Within r2SCAN, 1T-Li2NiO2 is found to have a density of 4.20 g/cm³, an energy above competing phases of 30 meV/atom and a cohesive energy of 4.35 eV/atom.
Within r2SCAN+rVV10, the lanthanum indium arsenide LaIn14As in No. 123 is found to have a density of 7.23 g/cm³, a cohesive energy of 2.99 eV/atom and a states at Fermi level of 0.42 per eV per atom.
Within r2SCAN+U, weberite-type Ba2O7U2 is found to have a density of 7.50 g/cm³ and an energy above competing phases of -87 meV/atom.
Within r2SCAN, intermetallic Ti3V5Al in No. 44 is found to have a density of 5.12 g/cm³, a cohesive energy of 4.63 eV/atom and a states at Fermi level of 0.858 per eV per atom.
Within PBEsol, intermetallic VWTc2 in No. 225 is found to have a density of 12.60 g/cm³, an energy above competing phases of 12 meV/atom and a states at Fermi level of 0.88 per eV per atom.
Within r2SCAN, the tungsten rhenium boride WReB4 in No. 187 is found to have a density of 12.32 g/cm³, an energy above competing phases of 18 meV/atom, a cohesive energy of 7.07 eV/atom and a states at Fermi level of 0.25 per eV per atom.
Ca2Sc4O7 in P-1 was studied in r2SCAN, where its density equals 3.85 g/cm³, its energy above competing phases equals 113 meV/atom, its cohesive energy equals 6.46 eV/atom and its states at Fermi level equals 0.28 per eV per atom.
Within r2SCAN+rVV10, the molybdenum platinum antimonide MoPt3Sb12 in No. 148 is found to have a density of 8.51 g/cm³, an energy above competing phases of 53 meV/atom, a cohesive energy of 3.87 eV/atom and a states at Fermi level of 0.08 per eV per atom.
Within r2SCAN+rVV10, Bi2O5Te in No. 15 is found to have a density of 8.01 g/cm³, an energy above competing phases of -9 meV/atom and a cohesive energy of 4.05 eV/atom. Experimentally, Bi2O5Te (smirnite, Aem2) has a density of 7.78 g/cm³ (specific gravity).
Nb4NiGe in I422 was studied in r2SCAN, where its density equals 8.54 g/cm³, its energy above competing phases equals -3 meV/atom, its cohesive energy equals 6.05 eV/atom and its states at Fermi level equals 0.81 per eV per atom.
Within r2SCAN, the cerium zirconium oxide CeZr7O16 in No. 119 is found to have a density of 6.19 g/cm³, an energy above competing phases of 39 meV/atom and a cohesive energy of 7.42 eV/atom.
the calcium ruthenium oxide CaRuO4 in No. 60 was studied in r2SCAN, where its density equals 4.32 g/cm³, its energy above competing phases equals 3 meV/atom and its cohesive energy equals 5.11 eV/atom.
the strontium tungsten oxide Sr3WO6 in No. 1 was studied in r2SCAN+U, where its density equals 6.29 g/cm³ and its energy above competing phases equals -24 meV/atom.
the niobium beryllium germanide Nb3Be2Ge2 in No. 71 was studied in PBEsol, where its density equals 7.52 g/cm³, its energy above competing phases equals 10 meV/atom and its states at Fermi level equals 0.43 per eV per atom.
O2Si in No. 122 was studied in r2SCAN, where its density equals 2.99 g/cm³, its energy above competing phases equals 94 meV/atom and its cohesive energy equals 6.38 eV/atom. Experimentally, O2Si (hexagonal) has a density of 2650 kg/m³ (298 K). Experimentally, O2Si (quartz, P3121) has a cohesive energy of 1851 kJ/mol (0 K).
Within r2SCAN, the bismuth titanium oxide Bi3TiO7 in No. 20 is found to have a density of 8.48 g/cm³, an energy above competing phases of 68 meV/atom, a cohesive energy of 4.61 eV/atom and a states at Fermi level of 0.38 per eV per atom.
Sn2SbAs3 in Imm2 was studied in r2SCAN+rVV10, where its density equals 6.74 g/cm³, its cohesive energy equals 3.19 eV/atom and its states at Fermi level equals 0.447 per eV per atom.
Within r2SCAN, the titanium molybdenum silicide TiMoSi4 in No. 65 is found to have a density of 5.19 g/cm³, a cohesive energy of 5.23 eV/atom and a states at Fermi level of 0.362 per eV per atom.
the zirconium sulfide Zr2S in No. 194 was studied in r2SCAN, where its density equals 5.91 g/cm³, its energy above competing phases equals 93 meV/atom, its cohesive energy equals 5.92 eV/atom and its states at Fermi level equals 0.81 per eV per atom.
Within r2SCAN, BaAg7Al in Imm2 is found to have a density of 7.60 g/cm³, an energy above competing phases of 78 meV/atom, a cohesive energy of 2.93 eV/atom and a states at Fermi level of 0.41 per eV per atom.
MoNOF7 in Cm was studied in r2SCAN+rVV10, where its density equals 2.97 g/cm³, its energy above competing phases equals 42 meV/atom and its cohesive energy equals 4.01 eV/atom.
Within PBEsol, As2Ga2GeSi5 in No. 166 is found to have a density of 3.90 g/cm³, an energy above competing phases of 41 meV/atom and a states at Fermi level of 0.00 per eV per atom.
Within LDA, the lanthanum titanium nitride LaTiN2 in No. 129 is found to have a density of 6.53 g/cm³, an energy above competing phases of 65 meV/atom and a states at Fermi level of 0.33 per eV per atom.
Within r2SCAN, Ga2Sn2O7 in I4/m is found to have a density of 6.04 g/cm³, an energy above competing phases of 19 meV/atom and a cohesive energy of 4.87 eV/atom.